r²SCAN run on monoclinic Nb2Ca2O7 [C2/m, monoclinic], (001) in-plane biaxial strain of +2%, no out-of-plane cell relaxation finished: harmonic mean of the directional hole effective masses = 2.355 m₀, average of the two in-plane principal stresses (tension taken as positive) = 3.867 GPa
RS-DDH run on orthorhombic TlK2PO4 [Imm2, orthorhombic] finished: calculated Eg^dir = 6.288 eV, median photon energy of the optical transitions = 12.39 eV
LAK run on rutile SnO2 [P42/mnm, tetragonal], sheared by +2.25% between the [110] and [001] axes finished: calculated Eg^dir = 1.922 eV; vs experiment: SnO2 (P42/mnm): band gap 3.5 eV (n-type electrode)
HSE06 run on tetragonal Sn2Y3Mg [P4/mmm, tetragonal] finished: lowest optical phonon frequency at Γ (imaginary shown as negative) = 36.97 1/cm
PET-OMat-S+D3(BJ) (machine-learned potential) run on monoclinic Cd3PbS4 [Pm, monoclinic] finished: bulk modulus B = 36 GPa
WC run on Mg2Cd2Se3Te [C2] finished: formation energy = -0.8 eV atom⁻¹
MACE-MPA-0 (machine-learned potential) run on tetragonal ordered Mg0.4Hg0.4Zn0.2Te [I-4m2, tetragonal] finished: single-crystal elastic constant C44 = 18.87 GPa, polycrystalline Poisson's ratio ν (Hill average) = 0.327, polycrystalline P-wave velocity = 3.159 km s⁻¹, transverse acoustic velocity vT in polycrystalline form = 1.601 km s⁻¹, θD from elastic constants = 163.9 K
LDA run on monoclinic Al4Ga2P5As [Cm, monoclinic], biaxially strained by +2% in the (001) plane finished: calculated band-gap energy = 1.2 eV
r²SCAN run on monoclinic NiRuPtSi3 [Pm, monoclinic] finished: mean distance between the Ru site and its first-shell neighbors = 2.549 Å
HSE06 run on rhombohedral In3MgCd4 [R-3m, rhombohedral] finished: density of electronic states g(E) within roughly 0.2 eV on either side of the Fermi level = 0.381 states/eV per atom
r²SCAN+rVV10 run on orthorhombic Au3Ni4Co [Cmmm, orthorhombic] (remark: doubtful: it includes the strain energy of another functional's geometry) finished: formation energy = 0.1 eV atom⁻¹
PBEsol run on orthorhombic Co2MgAsP [Fmm2, orthorhombic], ordered variant in I4mm finished: density of electronic states g(E) within roughly 0.4 eV on either side of the Fermi level = 0.626 states/eV per atom
HSE06 run on rhombohedral CoFe6 [R-3m, rhombohedral], pressurized to 3 GPa finished: magnetization M = 2.6 μB/atom
r²SCAN+D3(BJ) run on NaHO [P4/nmm] finished: calculated Eg^dir = 4.460 eV
r²SCAN+rVV10 run on tetragonal PdMnP [P4/nmm, tetragonal], lattice fixed to that of MnNiP finished: density of electronic states g(E) within roughly 0.2 eV on either side of the Fermi level = 0.601 states/eV per atom, electron spin polarization in an energy window around EF = -4.70 %, maximum spin magnetic moment on a single atom = 3.509 μB
PET-OMat-S (machine-learned potential) run on TaNb2Ni2Al7 [Cm], +1.5% uniaxial strain along [010] finished: E_strain = 2.775 meV/atom, tension-positive uniaxial stress = 3.696 GPa
MACE-MPA-0 (machine-learned potential) run on rhombohedral Al4In3P4As3 [R3m, rhombohedral] finished: GH = 31.24 GPa, VRH-averaged elastic modulus E = 82.26 GPa, single-crystal elastic constant C11 = 125.1 GPa, single-crystal elastic constant C12 = 53.93 GPa, single-crystal elastic constant C13 = 44.40 GPa, single-crystal elastic constant C33 = 137.5 GPa
PBEsol run on rock-salt BaS [Fm-3m, cubic], (111) in-plane biaxial strain of +2.4%, no out-of-plane cell relaxation finished: lowest optical phonon frequency at Γ (imaginary shown as negative) = 128.5 1/cm, average high-frequency dielectric constant = 4.882, n∞ (orientational average) = 2.209, Δn (ne − no) = -0.012; vs experiment: unstrained BaS (Fm-3m): refractive index 2.16 (at 590 nm); unstrained BaS (rock-salt, Fm-3m): electronic permittivity 4.5
r²SCAN run on Sn2Cd3Se2Te3 [C2/m] finished: formation energy = -0.4 eV atom⁻¹
r²SCAN run on orthorhombic VNbO4 [Pmn21, orthorhombic] finished: density of electronic states g(E) within roughly 0.4 eV on either side of the Fermi level = 0.356 states/eV per atom, electron spin polarization in an energy window around EF = 75.21 %, GH = 52.93 GPa, VRH-averaged elastic modulus E = 134.6 GPa, maximum spin magnetic moment on a single atom = 1.600 μB, polycrystalline Poisson's ratio ν (Hill average) = 0.272
PBEsol run on Au4CuIn4 [I-42m] finished: formation energy = -0.1 eV atom⁻¹
PBEsol run on BaSe2Mo2O11 [Cmc21], +2.25% biaxial strain in the (010) plane finished: E_strain = 4.506 meV/atom, average of the two in-plane principal stresses (tension taken as positive) = 2.227 GPa
MACE-MPA-0 (machine-learned potential) run on YFe2GeP [I4mm], +2.4% uniaxial strain along [110] finished: E_strain = 4.259 meV/atom, tension-positive uniaxial stress = 3.844 GPa
HSE06 run on orthorhombic AlSn5Co6 [Cmmm, orthorhombic], ferromagnetic (remark: doubtful: it relaxed to a cell whose proportions differ from the given one's by over 8%) finished: density of electronic states g(E) within roughly 0.4 eV on either side of the Fermi level = 0.198 states/eV per atom, electron spin polarization in an energy window around EF = 12.87 %, maximum spin magnetic moment on a single atom = 1.261 μB
HSE06 run on monoclinic NbLaBa2O6 [C2/m, monoclinic], sheared by +3% between the [010] and [100] axes finished: calculated band-gap energy = 4.6 eV
r²SCAN run on Cu2ZnGaTe4 [I-4], +1% uniaxial strain along [100] finished: lattice parameter a = 6.022 Å, c-axis length = 11.93 Å, theoretical density = 5.930 g/cm^3, average nearest-neighbor distance ⟨dNN⟩ = 2.576 Å, minimum first-shell distance around Zn = 2.637 Å, longest Zn bond length in the first coordination shell = 2.640 Å
HSE06 run on orthorhombic Cu3NiO6 [Cmmm, orthorhombic] (remark: doubtful: it includes the strain energy of another functional's geometry) finished: formation energy = -0.4 eV atom⁻¹
PET-OMat-S (machine-learned potential) run on tetragonal IrTiY2Si2 [P-4m2, tetragonal] (remark: without LO-TO splitting) finished: top zone-centre optical mode = 352 1/cm
HSE06 run on orthorhombic Ce2O2Cl5 [Cmmm, orthorhombic], (010) in-plane biaxial strain of -2.25%, no out-of-plane cell relaxation finished: calculated band-gap energy = 0.0 eV
PBEsol run on cubic Y2Ca6O [Fm-3m, cubic] finished: polycrystalline Poisson's ratio ν (Hill average) = 0.399
HSE06 run on orthorhombic Pb3Mg2Se4Te [Imm2, orthorhombic] finished: calculated band-gap energy = 1.3 eV
PET-OMat-S (machine-learned potential) run on rhombohedral Mo3Ti2Zr2N7 [R3m, rhombohedral] finished: mean atomic volume = 11 Å³ per atom